## MgYSc2Zn4 in R-3m, no. 166, lanthanum replacing yttrium (La_Y), La doping level: 14.3%
r²SCAN results
lattice constant a: 4.715 Å
lattice constant c: 24.25 Å
mean distance from the doped site to its 8 nearest neighbours: 3.134 Å
change in volume per atom: 1.025 %

## W5Ag3 in Immm
r²SCAN results
lattice constant a: 3.308 Å
lattice constant b: 4.573 Å
lattice constant c: 17.15 Å
density: 15.91 g/cm³
mean distance to the nearest neighbour: 2.665 Å
shortest distance between two atoms: 2.623 Å

## Ba3Zn3Ga in P-1, K substituting for Ba (7-fold site), 1 in 12
r²SCAN results
lattice constant a: 5.139 Å
lattice constant b: 6.215 Å
lattice constant c: 15.11 Å
mean distance from the doped site to its 7 nearest neighbours: 3.621 Å
change in volume per atom: -0.092 %

## ordered CdS0.4Se0.4Te0.2 in Cm, no. 8
HSE results
lattice constant a: 22.53 Å
lattice constant b: 4.328 Å
lattice constant c: 6.101 Å
density: 5.286 g/cm³
mean distance to the nearest neighbour: 2.610 Å
β of the conventional cell: 105.7 °

## γ-GaSe in R3m, Be substituting for Ga (site 1 of 2), 1 in 14
r2SCAN+D3(BJ) results
lattice constant a: 3.752 Å
lattice constant c: 23.46 Å
mean distance from the doped site to its 4 nearest neighbours: 2.261 Å
change in volume per atom: -2.837 %

## HfWSi in Pnma, no. 62
r²SCAN results
lattice constant a: 6.912 Å
lattice constant b: 3.498 Å
lattice constant c: 8.158 Å

## CaLaZnIn in F-43m, no. 216
r²SCAN results
lattice constant a: 7.646 Å
density: 5.337 g/cm³
mean distance to the nearest neighbour: 3.311 Å
shortest distance between two atoms: 3.311 Å

## ScAuIn5 in P4/mmm, no. 123, aluminum replacing indium (Al_In) (11-fold site), 1 of 20 replaced
r²SCAN results
lattice constant a: 4.706 Å
lattice constant c: 7.320 Å
mean distance from the doped site to its 11 nearest neighbours: 3.091 Å
change in volume per atom: -1.127 %

## Mo3S4Te2 in Cm, no. 8
r2SCAN+rVV10 results
lattice constant a: 13.25 Å
lattice constant b: 3.295 Å
lattice constant c: 10.10 Å
density: 6.052 g/cm³
mean distance to the nearest neighbour: 2.472 Å
β of the conventional cell: 123.3 °

## MgPb5SSe5 in P2/m, no. 10, arsenic replacing selenium (As_Se) (next to 6 Pb), 1 of 10 replaced
r²SCAN results
lattice constant a: 7.377 Å
lattice constant b: 4.233 Å
lattice constant c: 10.46 Å
mean distance from the doped site to its 6 nearest neighbours: 2.972 Å
change in volume per atom: -1.252 %

## Ta3Ru3GeSi2 in P-62m, no. 189
r²SCAN results
lattice constant a: 6.328 Å
lattice constant c: 3.856 Å
density: 12.11 g/cm³
mean distance to the nearest neighbour: 2.511 Å
mean distance from Ta to its 15 nearest neighbours: 2.953 Å

## HgZn5S4Se2 in P1, no. 1
GGA-PBEsol results
lattice constant a: 3.883 Å
lattice constant b: 6.419 Å
lattice constant c: 10.38 Å

## AuZn2Ga, (110) film, about 7 Å thick
GGA-PBEsol results
lattice constant a: 4.911 Å
lattice constant b: 5.178 Å
mean distance to the nearest neighbour: 2.580 Å
height between the outermost atoms: 5.042 Å

## TiV6Mn2 in C2/m, no. 12
r²SCAN results
lattice constant a: 9.481 Å
lattice constant b: 2.915 Å
lattice constant c: 8.948 Å
density: 6.658 g/cm³
mean distance to the nearest neighbour: 2.477 Å
β of the conventional cell: 110.8 °

## B2 VRu in Pm-3m, Fe substituting for V, 1 in 16
r²SCAN results
remark: doubtful: the cells may be in different spin or electronic states, so their differences needn't come from the stated change
lattice constant a: 2.992 Å
change in volume per atom: 0.583 %

## Mg2MnO3 in Immm, no. 71
r²SCAN results
lattice constant a: 3.014 Å
lattice constant b: 4.286 Å
lattice constant c: 9.132 Å